DFT results

When substitutional Cr on the Mo site in Mo1 S3 Se1 W1 [P3m1] (substituted fraction x = 1/4) is calculated with r2SCAN+rVV10 (remark: doubtful), the substitution energy is 1.23 eV.
We ran DFT-PBE on substitutional Si on the B site in Al3 B1 N4 [Cmc2₁] (substituted fraction x = 1/8) and found that its substitution energy is 0.89 eV.
When B substituting for Si (site 4 of 5) in SnSi13 [R3] (1 in 26) is calculated with PET-OMat-S (machine-learned potential), the substitution energy is 0.43 eV.
When substitutional Cd on the Mg site (site 2 of 3) in ordered Mg₀.₅Zn₀.₅O [Cm] (substituted fraction x = 1/6) is calculated with DFT (LDA), the substitution energy is 3.40 eV.
When C substituting for N (next to 3 Ge) in Zr3Ge3N8 [R3] (1 in 16) is calculated with LAK (remark: doubtful: it includes the strain energy of another functional's geometry), the substitution energy is 1.83 eV.
We ran SevenNet-0 (machine-learned potential) on substitutional Cl on the O site (site 5 of 6) in Cd1 Mg1 O3 Zn1 [P3m1] (substituted fraction x = 1/18) and found that its substitution energy is 1.53 eV.
We ran DFT-PBEsol on substitutional C on the N site (next to 4 Hf and 2 Zr) in ordered Hf₀.₇₅Zr₀.₂₅N [Pm3̄m] (substituted fraction x = 1/16) (remark: doubtful) and found that its substitution energy is 1.54 eV.
We ran SevenNet-l3i5 (machine-learned potential) on substitutional Zn on the Ga site (site 1 of 2) in ordered Ga₀.₅Al₀.₅N [Cm] (substituted fraction x = 1/8) and found that its substitution energy is 2.02 eV.
We ran SevenNet-0 (machine-learned potential) on Ta substituting for V in ZrVC2 [R-3m] (1 in 7) and found that its substitution energy is -0.49 eV.
We ran MACE-MPA-0+D3(BJ) (machine-learned potential) on substitutional Fe on the Ga site (site 4 of 4) in ordered GaTe₀.₇₅S₀.₂₅ [P1] (substituted fraction x = 1/16) and found that its substitution energy is 1.78 eV.
When substitutional Bi on the Te site in Mo1 Se3 Ta1 Te1 [P3m1] (substituted fraction x = 1/4) is calculated with PBE+D3(BJ), the substitution energy is 0.49 eV.
When substitutional P on the S site (next to 2 Sn and 1 Ti) in S8 Sn3 Ti1 [R3̄m] (substituted fraction x = 1/16) is calculated with rSCAN (remark: doubtful: it includes the strain energy of another functional's geometry), the substitution energy is 2.20 eV.
We ran MACE-MPA-0 (machine-learned potential) on substitutional Zn on the Mg site (site 1 of 2) in Mg2 N4 Si1 Sn1 [I4̄] (substituted fraction x = 1/8) and found that its substitution energy is 1.51 eV.
We ran DFT-r2SCAN on substitutional Pb on the Al site (next to 6 Al and 6 Ti) in Al2 Ti1 [I4₁/amd] (substituted fraction x = 1/16) (remark: doubtful: it includes the strain energy of another functional's geometry) and found that its substitution energy is 1.73 eV.
We ran DFT-PBEsol on substitutional Al on the Si site (next to 5 Si, 1 Ta and 4 W) in Si8 Ta1 W3 [Cmmm] (substituted fraction x = 1/24) and found that its substitution energy is 0.36 eV.
We ran DFT-PBE on Si substituting for N (next to 3 In and 3 Sc) in Sc2InN3 [P-3m1] (1 in 12) and found that its substitution energy is 5.34 eV.
When substitutional Sn on the Sb site in Fe1 O3 Sb1 [R3c] (substituted fraction x = 1/6) is calculated with DFT-PBEsol, the substitution energy is 0.13 eV.
We ran DFT-PBEsol on substitutional Ti on the Sn site (8-fold site) in shandite-type Ni₃Sn₂S₂ (substituted fraction x = 1/8) (remark: doubtful) and found that its substitution energy is 0.08 eV.
When substitutional Ga on the Mg site (next to 1 Se and 3 Te) in Cd1 Mg3 Se1 Te3 [Pmm2] (substituted fraction x = 1/12) is calculated with MACE-MPA-0 (machine-learned potential), the substitution energy is 1.78 eV.
We ran DFT (LDA) on substitutional N on the Ge site in C1 Ge3 Si4 [P4̄3m] (substituted fraction x = 1/12) (remark: doubtful: it includes the strain energy of another functional's geometry) and found that its substitution energy is -0.41 eV.
When Ag substituting for Ni in Ni3Si [Pm-3m] (1 in 24) is calculated with DFT-PBEsol, the substitution energy is 1.73 eV.
When substitutional In on the Cd site (site 1 of 2) in Cd1 Mg1 O4 Zn2 [Pm] (substituted fraction x = 1/4) is calculated with DFT-PBE (remark: doubtful: it includes the strain energy of another functional's geometry), the substitution energy is -0.45 eV.
When substitutional Pb on the Al site (next to 2 N) in Al2 In2 N3 P1 [Pmm2] (substituted fraction x = 1/8) is calculated with DFT-r2SCAN (remark: doubtful: it includes the strain energy of another functional's geometry), the substitution energy is 3.25 eV.
When substitutional O on the N site in rock salt zirconium nitride (substituted fraction x = 1/16) is calculated with SevenNet-l3i5 (machine-learned potential), the substitution energy is -1.46 eV.